Calculated properties

reaction Hf(N(CH3)2)(NH2)(Cp)* → Hf(N(CH3)2)(Cp)* + NH2* on Hf/N-terminated HfN(100) / harmonic transition-state theory on optB88-vdW//rev-vdW-DF2 (remark: the same calculation in rev-vdW-DF2 missed its lab check on barriers) / log10 of the forward rate constant in s⁻¹ at 200 °C 2.1 / log10 of the forward rate constant in s⁻¹ at 300 °C 4.1 / log10 of the forward rate constant in s⁻¹ at 400 °C 5.5 / log10 of the backward rate constant in site⁻¹ s⁻¹ at 300 °C and unit coverages 8.0
the reaction Rh(EtCp)(chd)* → Rh(EtCp)* + chd* on Rh(111) precovered with 7.6 O per nm², 1.57 nm² cell, chd: 1,3-cyclohexadiene / optB88-vdW//rev-vdW-DF2 (remark: the same calculation in rev-vdW-DF2 missed its lab check on clean surfaces' barriers; the layer has a lower arrangement that the search missed; counts from the reactant's rearranged layer; the top may be too high, as its layer is in a higher form than the reactant's; the search may have missed a lower arrangement of the layer; DFT didn't follow the whole path; it binds differently on the clean surface) / change in transition-state energy from the clean surface, with both energies relative to the gas -1.25 eV
α-cristobalite SiO2(101) with 4.9 single silanols per nm², reaction O-H* + Cu(hfac)2 → O-Cu(hfac)* + Hhfac (first ligand exchange), 1.63 nm² cell / r2SCAN+rVV10 (remark: not checked against measurements) / reactant adsorption energy (negative if bound) -1.36 eV / energy of the separated products relative to the separated reactants 0.41 eV / ΔE_rxn from the separated reactants to the adsorbed products, prior to desorption -0.51 eV / E_des (product) 0.92 eV
bare α-Al2O3(1-102), surface Al atom (bonded to 5 O, and to O of the adsorbate; 0.2 Å below the adsorbate-free surface's top heavy atom; one of 2 alike) beside reacted acetic acid (split into C2H3O2 (on Al) and H (on O)), coverage 0.82 per nm² / HSE06 ΔSCF on r2SCAN+rVV10 geometries (remark: other products may be lower) / Al 2p3/2 BE shift from the substrate signal 0.19 eV
non-crystalline Ga-Zn oxide of metal composition Ga:Zn = 2:1, O atom (bonded to 2 Ga and 1 Zn; 2.70 Å from the defect) at interstitial H (charge -1; as a hydroxyl; nearest metals Ga at 2.4 Å, Zn at 2.6 Å, Zn at 2.7 Å, Zn at 3.1 Å and Ga at 3.2 Å) / r2SCAN (remark: such values missed their lab check; a learned potential made the glass; metals trap two of the electrons; the sign means little, as η is near 1) / C_Q(¹⁷O) 5.44 MHz / quadrupolar asymmetry parameter ηQ 0.96
amorphous InGaZnO4 of low density (4.75 g/cm³), O atom (neighbours Zn at 1.90 Å (which has 3 O), In at 2.10 Å (5 O), In at 2.10 Å (6 O)), defect-free, quenched sample 6, 1 eV broadening, energy scale calibrated to ZnO's measured peak / r2SCAN with half a core hole (remark: such values missed their lab check; a learned potential made the glass) / oxygen K-edge XAS onset (0.25 Mb cross-section threshold) 531.52 eV / spectral centroid Ec of the oxygen K-edge absorption in the range 528 to 548 eV 538.49 eV / position of the 1st of 4 absorption peaks at the O K edge 533.5 eV / energy of the 2nd of 4 maxima in the oxygen K-edge X-ray absorption spectrum 536.3 eV / O K-edge XANES peak position (peak 3 of 4) 539.2 eV / O K-edge XANES peak energy (peak 4 of 4) 543.5 eV
Ru/o-ZrO₂/Ru stack in short circuit ((111)-oriented Pca2_1 film, (0001)-oriented metal), 6 cation planes thick, hcp Ru strained to fit the film, abrupt single-domain model, polarization counted from cubic fluorite, with 1/2 H added for each outermost cation at its top interface, polarized away from the top interface / r2SCAN+rVV10 (remark: the same calculation in HSE06 missed its lab check) / electron SBH at the interface on the tail side of the polarization vector 1.73 eV / electron barrier Φe at the interface with positive bound polarization charge 1.86 eV / depth of the valence-band maximum below the electrode Fermi level (P away from the interface) 2.64 eV / φBp at the interface where P points from the film into the electrode 2.51 eV
bare WC(0001), ending in W, ordered monolayer of the carboxylic acid C19H38O2 (R-COOH → RCOO* + ½ H2, R = octadecyl), 5.47 molecules/nm², 2 per cell / rev-vdW-DF2 (remark: this kind of calculation missed its lab check; such changes were mostly too negative; a carboxylate has bent over, and binds through its carbon too) / ΔΦ -1.22 eV
Ru(CO)4 adsorbed on Ru/Si-terminated CsCl-type RuSi(110) precovered with 4.1 CO per nm², 0.97 nm² cell / RPBE//rev-vdW-DF2 (remark: the same calculation in rev-vdW-DF2 missed its lab check on clean surfaces; it may split as it lands) / ΔE_ads (negative for stable adsorption) -1.14 eV / weakening of adsorption relative to the clean surface (positive if weaker) 0.71 eV
GaP, Bi_Ga / G₀W₀@r2SCAN + r2SCAN relaxation energies (remark: spin-orbit coupling matters here, and is left out; not converged with the cell's size; not checked against measurements) / charge-state transition level (+2/+1) referenced to the VBM 0.48 eV / charge-state transition level (+1/0) referenced to the VBM 1.09 eV
gas-phase reaction of Mo(N(CH₃)₂)4 with SiH₂Cl₂ to form Mo(N(CH₃)₂)3(SiHCl₂) and HN(CH₃)₂ / r2SCAN-D4//ωB97X-D3(BJ) (remark: not checked against measurements; part of the path wasn't followed, so the barrier may be higher) / enthalpy of the singlet transition state for step 1 of 2 relative to the separated reactants at 298 K 67.8 kJ mol⁻¹
clean TiN(100), surface Ti atom (bonded to 5 N, and to Si of the adsorbate; level with the adsorbate-free surface's top heavy atom) beside the adsorbed product of the step Si2H6 → SiH3* + SiH3*, 0.86 nm⁻² coverage / RPBE ΔSCF on r2SCAN+rVV10 geometries (remark: its lab check passed, but had no case like this; its calibration, in a metal, may not carry over; the product may have lower forms) / Ti 2p3/2 binding energy (referenced to the Fermi level, calibrated to one measured line) 454.67 eV
the reaction Si2H6* → SiH3SiH2* + H* on Si-terminated tetragonal WSi2(112) precovered with 16.9 F per nm², 1.24 nm² cell / harmonic transition-state theory on RPBE//rev-vdW-DF2 (remark: the surface itself rearranges; the layer rearranges into a lower form than its reference; the layer has a lower arrangement that the search missed; counts from the reactant's rearranged layer; the top may be too high, as its layer is in a higher form than the reactant's; may include a further rebuilding of the surface) / log10 of the backward rate constant in site⁻¹ s⁻¹ at 300 °C and unit coverages 4.6
NbAl₃ (space group I4/mmm), magnesium diffusing by the vacancy mechanism, substitutional on the Al site, paired with V_Al / PBEsol on r2SCAN geometries (remark: not checked against measurements; activation energies built on it missed their lab check) / migration barrier within the (001) plane 0.96 eV / upper bound on the migration barrier for three-dimensional diffusion 1.40 eV / maximum saddle-point energy of the dopant-moving jumps, with the lowest dopant–vacancy pair as zero 0.76 eV
gas-phase dissociation CoFCl(tmeda) → CoF(tmeda) + Cl, tmeda: tetramethylethylenediamine / ωB97M-V//ωB97X-D3(BJ) (remark: not checked against measurements) / dissociation energy at 0 K 4.56 eV
AlN, Ti_Al–Si_Al complex, charge +1, spin 1/2, about C1 symmetry, nucleus: Al with 4 N at 1.88 to 1.89 Å, 3.13 Å from the atom with the most spin / DD-PBE0 on HSE06 geometries (remark: the isotropic part lacks core polarization) / isotropic component of the aluminum-27 hyperfine interaction 8.94 MHz / axial part b of the aluminum-27 hyperfine interaction (A∥ = A_iso + 2b) 1.12 MHz